Computed values

CdTe2Zn (space group P3m1, No. 156) was studied in WC, where its calculated electronic band gap equals 0.66 eV. CdLiO2 (11-20) (space group R-3m, No. 166) (4.8 Å film) was studied in DFT-PBEsol, where its DOS near EF (about ±0.2 eV) equals 0.845 states/eV per atom. Al4Ba (100) (space group I4/mmm, No. 139) (13.6 Å film) was studied in MACE-MPA-0 (machine-learned potential), where its specific surface energy equals 0.73 J m⁻². Within PBEsol+D3(BJ), a sheet of Sb4Se5S is found to have an ionization potential of 5.56 eV. A freestanding sheet of ReSTe (space group R3m, No. 160) (4 layers) was studied in rev-vdW-DF2 (remark: doubtful), where its WF equals 4.61 eV. Within SCAN, a slab model of the (001) surface of O2Sn (about 8 Å thick, with Se for the outermost O) is found to have a calculated smallest direct gap of 0.901 eV. Within DFT-PBEsol, a Ga substitutional on Si (Ga_Si) (site 1 of 2) in C4MoSi2W (space group P3m1, No. 156) (1 in 8) is found to have an energy of substitution of 1.71 eV. Within DFT-PBE, AlGa2P3 (11-20) (space group P3m1, No. 156) (7.7 Å film) is found to have an ionization potential of 5.49 eV. C2NbW (space group P-6m2, No. 187) was studied in TPSS, where its DOS near EF (about ±0.4 eV) equals 0.340 states/eV per atom. Br3ClHf2N4Ti2 (space group Pm, No. 6) was studied in optB88-vdW (remark: doubtful), where its directionally averaged hole effective mass (harmonic mean) equals 0.524 m0. Within DFT (LDA), rutile O2V (100) (6.9 Å film) is found to have a net spin moment of 0.32 Bohr magnetons per atom. A La substitutional on Hf (La_Hf) in HfNa2O4Zn (space group C2/m, No. 12) (16.7% La) was studied in DFT-PBEsol, where its unit-cell edge length a equals 10.98 Å, its lattice parameter b equals 3.176 Å, its lattice constant c equals 5.489 Å, its mean dopant–neighbour distance over the 6 closest atoms equals 2.342 Å and its relative variation of the volume per atom equals 2.721 %. The (001) surface of Li2Pt3B (space group P4332) (6.8 Å film) was studied in r²SCAN+rVV10 (remark: doubtful: it includes the strain energy of another functional's geometry), where its specific surface energy equals 1.77 J m⁻². Within PBE+D3(BJ), a freestanding sheet of BiI6Y (space group R3, No. 146) (1 layer) is found to have a mean nearest-neighbour distance of 3.036 Å, a thickness d from the bottommost to the topmost atom of 3.560 Å and a unit-cell edge length a of 7.522 Å. Within DFT-PBE, B1 LuN (001) (11.7 Å film) is found to have a WF of 2.80 eV. Within DFT-r2SCAN, Cu substituting for Ni (site 2 of 3) in Ti3Ni3Al2 (space group Pm) (16.7% Cu) is found to have a DOS near EF (about ±0.4 eV) of 0.882 states/eV per atom. Within LAK, a neutral Si-on-Ge antisite (next to 2 Ge and 2 Si) in Ge2Si (space group F222) (under -1% of biaxial strain in the (110) plane ({100} on the underlying cubic axes), 30-atom cell, Si-rich) (remark: doubtful: it includes the strain energy of another functional's geometry) is found to have an energy of formation of -0.02 eV. The neutral Te vacancy (V_Te) (site 4 of 6) in a sheet of BiSb2ScTe6 (20-atom cell) was studied in DFT-HSE06 (remark: doubtful), where its conduction band minimum below the vacuum level equals 4.44 eV. B4Rb4S3Se9 (space group P1, No. 1) was studied in DFT-PBEsol, where its V/N equals 25.5 Å3/atom. When undoped CrO3 (Ama2) is measured, the optical gap is 2.0 eV. Within LDA+U, a Ta substitutional on Cr (Ta_Cr) in CrO3 (space group Ama2, No. 40) (12.5% Ta) (remark: doubtful) is found to have a calculated widest DOS gap near the Fermi level EF of 1.142 eV. LaLuTe6 (space group Amm2, No. 38) was studied in PBE+D3(BJ), where its unit-cell edge length a equals 4.308 Å, its lattice parameter b equals 4.305 Å, its lattice constant c equals 25.52 Å, its ρ_calc equals 7.576 g/cm³, its mean nearest-neighbour distance equals 3.102 Å and its average layer spacing d_avg equals 12.76 Å. GeSi3 (space group P3m1, No. 156) (under -1.5% of biaxial strain in the (0001) plane) was studied in PW91 (remark: doubtful), where its calculated widest DOS gap near the Fermi level EF equals 0.443 eV and its calculated occupied-unoccupied gap equals 0.443 eV. Experimentally, undoped AgCl (Fm-3m) has a band gap of 3.2 eV (298 K). A Se substitutional on Cl (Se_Cl) in B1 AgCl (1 in 16) was studied in DFT-PBE, where its calculated widest DOS gap near the Fermi level EF equals 0.797 eV and its calculated occupied-unoccupied gap equals 0.000 eV. In experiments on CdTe (F-43m), a = 6.48 Å (β, cubic) and the density is 5.86 g/cm³ (300 K). Within DFT (LDA), CdTe is found to have a unit-cell edge length a of 6.386 Å, a ρ_calc of 6.122 g/cm³, a mean nearest-neighbour distance of 2.765 Å and an avg. distance from Cd to its 4 NNs of 2.765 Å. RuSe2 (100) (space group Pnnm, No. 58) (9.8 Å film) was studied in DFT-PBEsol, where its WF equals 4.83 eV. IrRh (space group Pmmm, No. 47) was studied in DFT-PBE, where its V/N equals 14.3 Å3/atom. Within PBE+rVV10L, a Sn substitutional on As (Sn_As) in AsBr3Y2 (space group P4/mmm, No. 123) (1 in 4) is found to have a DOS near EF (about ±0.4 eV) of 0.187 states/eV per atom. Within DFT-r2SCAN, MoSi6W2 (001) (space group Immm, No. 71) (4.8 Å film) (remark: doubtful: it includes the strain energy of another functional's geometry) is found to have a specific surface energy of 2.84 J m⁻². Within HSE06@PBE, As3NSi3 (0001) (space group P63/m, No. 176) (7.7 Å film) is found to have a calculated smallest direct gap of 1.263 eV. Within DFT-PBE, Nb3O8Ta (space group Cmmm, No. 65) is found to have a formation energy per atom of -2.55 eV per atom. Within DFT-PBE, NbRu2Ti (110) (space group P4/mmm, No. 123) (4.3 Å film) is found to have a WF of 3.93 eV. CdF2H6Mg3 (space group Amm2, No. 38) was studied in GLLB-SC, where its directionally averaged hole effective mass (harmonic mean) equals 1.161 m0.